Computed values

Compound & System & Theory & Remark & Result \\
\hline
Al$_{0.25}$Ga$_{0.75}$N with Si$_{3}$N$_{4}$ films on its polar faces & N dangling bond (backed by two Si) (charge +1; 3.5 Å into the amorphous Si3N4 from the interface at the metal face (0001) of Al0.25Ga0.75N; nearest its centre are N at 0.0 Å, N at 1.6 Å and Si at 1.7 Å) in a stack & PBEsol on HSE06 geometries & atoms' shifts narrowly missed their lab check; one small model of the interface & initial-state contribution to the defect-induced N 1s binding-energy shift of an atom 0.0 Å from the defect's center 1.98 eV; initial-state contribution to the defect-induced N 1s binding-energy shift of an atom 1.6 Å from the defect's center 3.15 eV; initial-state contribution to the defect-induced Si 2p binding-energy shift of an atom 1.7 Å from the defect's center 0.83 eV; initial-state contribution to the defect-induced Si 2p binding-energy shift of an atom 1.8 Å from the defect's center 1.03 eV; defect-induced N 1s BE shift without final-state effects (one atom 2.7 Å from the defect center, lower signed value of the 2 site types there) 0.63 eV; defect-induced initial-state N 1s binding-energy shift for one atom 2.7 Å from the defect center (higher-valued of 2 site types at that distance) 0.77 eV \\
GaN with SiO$_{2}$ films on its polar faces & N vacancy (charge +3; 5.9 Å into the GaN from the interface at the N face (000-1) of GaN; nearest its centre are Ga at 2.3 Å, Ga at 2.4 Å and Ga at 2.4 Å) in a stack & PBEsol on HSE06 geometries & atoms' shifts narrowly missed their lab check; one small model of the interface & initial-state N 1s binding-energy shift caused by the defect (mean over 3 atoms 3.2 Å from the defect's centre, the highest in value of 3 sorts there) 1.23 eV; initial-state contribution to the defect-induced N 1s binding-energy shift of an atom 3.3 Å from the defect's center 0.62 eV; initial-state contribution to the defect-induced Ga 2p binding-energy shift of an atom 3.3 Å from the defect's center 1.07 eV \\
orthorhombic Hf$_{0.5}$Zr$_{0.5}$O$_{2}$ slab between the (111) surfaces of two TiN electrodes, with a further 5.6 O atoms per square nanometre & interstitial B (1.6 Å into the orthorhombic Hf0.5Zr0.5O2 from the electrode's outer plane that the polarization points towards; nearest its centre are B at 0.0 Å, O at 1.5 Å and Ti at 2.2 Å) in a stack & PBEsol on r²SCAN geometries & atoms' shifts narrowly missed their lab check; one small model of the interface; the oxide has a head-to-head domain wall; includes a wider rearrangement of the stack; atoms move off their sites & initial-state contribution to the defect-induced N 1s binding-energy shift of an atom 3.2 Å from the defect's center -0.04 eV; initial-state contribution to the defect-induced N 1s binding-energy shift of an atom 3.3 Å from the defect's center -0.05 eV; defect-induced O 1s BE shift without final-state effects (one atom 3.3 Å from the defect center, lower signed value of the 2 site types there) -0.06 eV; defect-induced initial-state O 1s binding-energy shift for one atom 3.3 Å from the defect center (higher-valued of 2 site types at that distance) 0.31 eV \\
Si3N4 on Si(001) & N dangling bond (backed by two Si) with added F (charge 0; at the interface; nearest its centre are F at 0.7 Å, N at 0.7 Å and Si at 2.0 Å) in a stack & PBEsol on HSE06 geometries & atoms' shifts narrowly missed their lab check; one small model of the interface & initial-state contribution to the defect-induced N 1s binding-energy shift of an atom 0.7 Å from the defect's center 2.31 eV; initial-state contribution to the defect-induced Si 2p binding-energy shift of an atom 2.0 Å from the defect's center 0.17 eV; initial-state contribution to the defect-induced Si 2p binding-energy shift of an atom 2.2 Å from the defect's center 0.31 eV; initial-state contribution to the defect-induced N 1s binding-energy shift of an atom 2.5 Å from the defect's center -0.31 eV; initial-state contribution to the defect-induced Si 2p binding-energy shift of an atom 2.8 Å from the defect's center -0.03 eV; initial-state contribution to the defect-induced N 1s binding-energy shift of an atom 2.8 Å from the defect's center 0.14 eV \\
SiO$_{2}$/Si$_{3}$N$_{4}$ & Si dangling bond (backed by two N and one O) (charge +1; 1.9 Å into the amorphous Si3N4 from the interface; nearest its centre are Si at 0.0 Å, O at 1.6 Å and N at 1.7 Å) in a stack & PBEsol on HSE06 geometries & atoms' shifts narrowly missed their lab check; one small model of the interface & defect-induced initial-state N 1s binding-energy shift for one atom 3.1 Å from the defect center (higher-valued of 2 site types at that distance) 0.65 eV; initial-state contribution to the defect-induced Si 2p binding-energy shift of an atom 3.2 Å from the defect's center 0.61 eV; defect-induced N 1s BE shift without final-state effects (one atom 3.2 Å from the defect center, lower signed value of the 2 site types there) 0.49 eV; defect-induced initial-state N 1s binding-energy shift for one atom 3.2 Å from the defect center (higher-valued of 2 site types at that distance) 0.61 eV \\
TiN(001)/amorphous HfO$_{2}$/TiN(001) with an excess of 5.2 O atoms nm⁻² & interstitial B (2.4 Å into the amorphous HfO2 from the electrode's outer plane; nearest its centre are B at 0.0 Å, O at 1.4 Å and O at 1.4 Å) in a stack & PBEsol on r²SCAN geometries & atoms' shifts narrowly missed their lab check; one small model of the interface; the stack has a lower, rebuilt form; includes a wider rearrangement of the stack & initial-state contribution to the defect-induced N 1s binding-energy shift of an atom 3.3 Å from the defect's center 0.13 eV; initial-state contribution to the defect-induced O 1s binding-energy shift of an atom 3.3 Å from the defect's center 0.03 eV; initial-state contribution to the defect-induced Hf 4f binding-energy shift of an atom 3.4 Å from the defect's center 0.36 eV; initial-state contribution to the defect-induced O 1s binding-energy shift of an atom 3.5 Å from the defect's center -0.37 eV \\
(010)-oriented monoclinic ZrO$_{2}$ between two (001)-oriented TiN electrodes with O added at an areal density of 5.5 nm⁻² & C on O's site (0.8 Å outside the electrode's outer plane; nearest its centre are C at 0.0 Å, N at 1.3 Å and Ti at 1.9 Å) in a stack & PBEsol on r²SCAN geometries & atoms' shifts narrowly missed their lab check; one small model of the interface; includes a wider rearrangement of the stack; atoms move off their sites & initial-state contribution to the defect-induced N 1s binding-energy shift of an atom 1.3 Å from the defect's center 0.88 eV; initial-state contribution to the defect-induced Ti 2p binding-energy shift of an atom 1.9 Å from the defect's center -1.42 eV; initial-state contribution to the defect-induced Ti 2p binding-energy shift of an atom 2.1 Å from the defect's center -0.66 eV; initial-state contribution to the defect-induced Zr 3d binding-energy shift of an atom 2.4 Å from the defect's center 0.03 eV; initial-state contribution to the defect-induced Ti 2p binding-energy shift of an atom 2.6 Å from the defect's center -0.04 eV; initial-state contribution to the defect-induced O 1s binding-energy shift of an atom 2.6 Å from the defect's center -0.28 eV \\
model of the nitrided Si(110)–SiO$_{2}$ interface & N dangling bond (backed by two Si) (charge 0; spin moment 1 μB; 0.2 Å into the Si from the interface; nearest its centre are N at 0.0 Å, Si at 1.7 Å and Si at 1.7 Å) in a stack & PBEsol on HSE06 geometries & atoms' shifts narrowly missed their lab check; one small model of the interface; the defect has rebonded away from its first site & initial-state contribution to the defect-induced N 1s binding-energy shift of an atom 0.0 Å from the defect's center 0.62 eV; defect-induced Si 2p BE shift without final-state effects (one atom 1.7 Å from the defect center, lower signed value of the 2 site types there) 0.22 eV; defect-induced initial-state Si 2p binding-energy shift for one atom 1.7 Å from the defect center (higher-valued of 2 site types at that distance) 0.34 eV; initial-state contribution to the defect-induced Si 2p binding-energy shift of an atom 1.8 Å from the defect's center 0.52 eV; initial-state contribution to the defect-induced N 1s binding-energy shift of an atom 2.7 Å from the defect's center -0.03 eV; defect-induced O 1s XPS binding energy shift in the initial-state approximation, averaged over the 2 atoms forming the lower-valued of 2 sets located 2.8 Å from the center of the defect 0.12 eV \\
Si3N4 on the polar faces of GaN & N vacancy (charge -1; 5.1 Å into the amorphous Si3N4 from the interface at the Ga face (0001) of GaN; nearest its centre are Si at 1.4 Å, Si at 1.9 Å and N at 2.6 Å) in a stack & PBEsol on HSE06 geometries & atoms' shifts narrowly missed their lab check; one small model of the interface; includes a wider rearrangement of the stack & change in N 1s binding energy on introducing the defect (initial-state model, single-atom value, 3rd highest among 3 kinds of site 3.1 Å from the defect centre) -0.68 eV; initial-state N 1s core-electron binding energy shift (ΔCEBE) induced by the defect on one atom lying 3.1 Å from its centre, the 2nd of 3 classes at that radius from highest to lowest value -0.34 eV; initial-state N 1s core-level shift (CLS) in binding energy due to the defect for a single atom at 3.1 Å from its centre (highest in value of 3 inequivalent sites there) -0.12 eV; defect-induced Si 2p BE shift without final-state effects (one atom 3.1 Å from the defect center, lower signed value of the 2 site types there) -1.30 eV; defect-induced initial-state Si 2p binding-energy shift for one atom 3.1 Å from the defect center (higher-valued of 2 site types at that distance) -0.61 eV; defect-induced initial-state N 1s binding-energy shift averaged over 2 atoms 3.2 Å from the defect center -0.84 eV \\
TiN(001)/amorphous Al$_{2}$O$_{3}$/TiN(001) with an excess of 5.2 O atoms nm⁻² & O on N's site (in the electrode's outer plane; nearest its centre are O at 0.0 Å, Ti at 2.1 Å and Ti at 2.2 Å) in a stack & PBEsol on r²SCAN geometries & atoms' shifts narrowly missed their lab check; one small model of the interface; the stack has a lower, rebuilt form & defect-induced initial-state N 1s binding-energy shift averaged over 4 atoms 3.0 Å from the defect center 0.01 eV \\
Al$_{0.25}$Ga$_{0.75}$N/GaN(0001) with the Al$_{0.25}$Ga$_{0.75}$N coherently strained to the substrate & interstitial H (charge +1; 4.9 Å into the Al0.25Ga0.75N from the interface at the N face (000-1) of GaN; nearest its centre are H at 0.0 Å, N at 1.0 Å and Ga at 1.9 Å) in a stack & PBEsol on HSE06 geometries & atoms' shifts narrowly missed their lab check; one small model of the interface; the alloy is an ordered stand-in & defect-induced initial-state N 1s binding-energy shift averaged over 3 atoms 3.3 Å from the defect center 0.32 eV; defect-induced initial-state Ga 2p binding-energy shift averaged over 2 atoms 3.4 Å from the defect center 0.33 eV \\
TaN(001)/amorphous Al$_{2}$O$_{3}$/TaN(001) with an excess of 4.8 O atoms nm⁻² & interstitial O (3.3 Å into the electrode from the electrode's outer plane; nearest its centre are O at 0.0 Å, Ta at 2.0 Å and Ta at 2.0 Å) in a stack & PBEsol on r²SCAN geometries & atoms' shifts narrowly missed their lab check; one small model of the interface; the stack has a lower, rebuilt form; includes a wider rearrangement of the stack & initial-state contribution to the defect-induced N 1s binding-energy shift of an atom 3.4 Å from the defect's center 0.06 eV; defect-induced Ta 4f BE shift without final-state effects (one atom 3.4 Å from the defect center, lower signed value of the 2 site types there) -0.22 eV; defect-induced initial-state Ta 4f binding-energy shift for one atom 3.4 Å from the defect center (higher-valued of 2 site types at that distance) 0.01 eV; defect-induced Ta 4f BE shift without final-state effects (one atom 3.5 Å from the defect center, lower signed value of the 2 site types there) -0.11 eV; defect-induced initial-state Ta 4f binding-energy shift for one atom 3.5 Å from the defect center (higher-valued of 2 site types at that distance) 0.20 eV; initial-state contribution to the defect-induced N 1s binding-energy shift of an atom 3.5 Å from the defect's center -0.14 eV \\
TaN(001)/amorphous HfO$_{2}$/TaN(001) with an excess of 4.8 O atoms nm⁻² & N vacancy (4.4 Å into the electrode from the electrode's outer plane; nearest its centre are Ta at 1.9 Å, Ta at 1.9 Å and Ta at 1.9 Å) in a stack & PBEsol on r²SCAN geometries & atoms' shifts narrowly missed their lab check; one small model of the interface; the stack has a lower, rebuilt form & defect-induced initial-state N 1s binding-energy shift for one atom 3.0 Å from the defect center (higher-valued of 2 site types at that distance) 0.05 eV; defect-induced N 1s XPS binding energy shift in the initial-state approximation, averaged over the 2 atoms forming the lower-valued of 2 sets located 3.1 Å from the center of the defect -0.12 eV; average initial-state N 1s BE shift due to the defect for the 3 atoms in the higher-valued of 2 groups 3.1 Å from its center -0.01 eV; initial-state contribution to the defect-induced N 1s binding-energy shift of an atom 3.2 Å from the defect's center -0.12 eV; initial-state contribution to the defect-induced N 1s binding-energy shift of an atom 3.3 Å from the defect's center -0.12 eV; initial-state contribution to the defect-induced N 1s binding-energy shift of an atom 3.4 Å from the defect's center -0.15 eV \\